H2O(ad) + Cl(ad) → HCl(ad) + OH(ad) on TiSi2(021) (C49 phase, Si termination, a < c < b)
functional: r2SCAN+rVV10//rev-vdW-DF2
remark: the same calculation in rev-vdW-DF2 missed its lab check
transition-state energy relative to the separately adsorbed reactants: 0.77 eV

reaction Mo(N(CH3)2)(NH2)* + H* → Mo(NH2)* + HN(CH3)2* on Mo/N-terminated β-Mo2N(001)
functional: RPBE//rev-vdW-DF2
remark: the saddle is only one stage's, and another may be higher; DFT didn't follow the whole path
transition-state energy relative to the separately adsorbed reactants: 1.55 eV

Langmuir–Hinshelwood step Al(CH3)2* + WBr5* → Al(CH3)2Br* + WBr4* on W(110)
functional: RPBE//rev-vdW-DF2
remark: close to its periodic image, so may depend on the cell's size; only an estimate, as no saddle converged; a reactant or product has no intact minimum
transition-state energy relative to the separately adsorbed reactants: 0.14 eV

the reaction CH3N(CH)CH2* + O* → CH3N(CH)CH* + OH* on Mo(110)
functional: rev-vdW-DF2
remark: this method missed its lab check
transition-state energy relative to the separately adsorbed reactants: 1.41 eV

reaction Ni(tmeda)(C2H5)Cl* + H* → Ni(tmeda)Cl* + C2H6* on Al/Ni-terminated NiAl(110), tmeda: tetramethylethylenediamine
functional: optB88-vdW//rev-vdW-DF2
remark: the same calculation in rev-vdW-DF2 missed its lab check; further bonds break past the saddle
transition-state energy relative to the separately adsorbed reactants: 0.80 eV

surface reaction C2H5(ads) + O(ads) → C2H4(ads) + OH(ads) on Ir(211)
functional: optB88-vdW//rev-vdW-DF2
remark: the same calculation in rev-vdW-DF2 missed its lab check
transition-state energy relative to the separately adsorbed reactants: 1.51 eV

elementary step cyclo[C(C(CH2)2)CH(O)CHC(C)CHCH]* + O* -> cyclo[C(C(CH)(CH2))CH(O)CHC(C)CHCH]* + OH* on the Ru(0001) surface
functional: rev-vdW-DF2
remark: this method missed its lab check
transition-state energy relative to the separately adsorbed reactants: 1.97 eV

reaction Ta(Cp)* + H* → Ta* + CpH* on Al-terminated Al3Ta(110)
functional: r2SCAN+rVV10//rev-vdW-DF2
remark: the same calculation in rev-vdW-DF2 missed its lab check; only an estimate, as no saddle converged
transition-state energy relative to the separately adsorbed reactants: 3.24 eV